Calculated properties

At the r2SCAN+SOC level, the (11-20) surface of Hf4GeC2Bi (space group P-6m2) (8.3 Å film) (remark: doubtful: it includes the strain energy of another functional's geometry) shows a surface energy per unit area of 1.80 J/m².
According to GGA-PBEsol, the (010) surface of CuHgSI (space group Pna21) (8.3 Å film) has a surface energy per unit area of 0.26 J/m².
According to GGA-PBEsol, the Cs2NH5 (010) surface (space group Cm) (6.6 Å thick film) has a surface energy per unit area of 0.17 J/m².
At the GGA-PBEsol level, the (010) surface of Sr2ZnPBi (space group P21/m) (6.7 Å film) shows a surface energy per unit area of 0.77 J/m².